Computed values

crystal	case	method	unit-cell angle β [degrees]	volume/cation [Å³]
monoclinic (P21/c) HfO2 with Ca on 6.25% of the cation sites and W on 6.25% of the cation sites	stress-free, one quasi-random Hf28Ca2W2O64 cell	r2SCAN+rVV10	99.2	34.33
monoclinic Hf0.5Zr0.5O2, space group P21/c, with Sc on 9.38% and V on 9.38% of cation sites	fully relaxed, single Hf13Zr13Sc3V3O64 SQS	r2SCAN+rVV10	98.6	34.31
vacancy-compensated Pr-doped Hf0.5Zr0.5O2 (monoclinic, P21/c) with 6.25% Pr on cation sites and 1.56% vacancies on O sites	fully relaxed, single Hf15Zr15Pr2O63 SQS	r2SCAN+rVV10	98.8	35.30